Calculated properties

Hg2CuP [Cmcm]
functional: DFT-PBEsol
ΔEf: 0.19 eV atom⁻¹

Mn3Sn [P63/mmc]
functional: PET-OMat-S (machine-learned potential)
ΔEf: 0.08 eV atom⁻¹

V7SnO12 [P1]
functional: PBE+U
ΔEf: -2.32 eV atom⁻¹

VTaC2 [I41/amd]
functional: AM05
remark: doubtful: it includes the strain energy of another functional's geometry
ΔEf: -0.57 eV atom⁻¹

Pt2PdNiSi4 [Pm]
functional: DFT-PBE
remark: doubtful: it includes the strain energy of another functional's geometry
ΔEf: -0.58 eV atom⁻¹

HfZr2CN2 [C2], C2 order with 50% unlike pairs
functional: DFT-PBE
ΔEf: -1.54 eV atom⁻¹

ordered W0.25Mo0.75Te2 [Pm]
functional: PBE+D3(BJ)
ΔEf: -0.21 eV atom⁻¹

ordered Ba0.5Ca0.5CrO3 [P4/mmm], spins ferromagnetic
functional: DFT-PBEsol
ΔEf: -2.42 eV atom⁻¹